* NaLi3Fe2Ti2P6O24 (space group R3): r2SCAN+U energy above the ground-state hull 12 meV/atom, D_calc 3.04 g/cm³
* C14H12N2O8 (space group P-1): r2SCAN+rVV10 shifted to the HSE06 gap refractive index at 589 nm for light polarized at 29° to a 1.51, n(589 nm) at 7° from c 1.85, 589 nm refractive index along an indicatrix axis inclined at 41° to b 2.05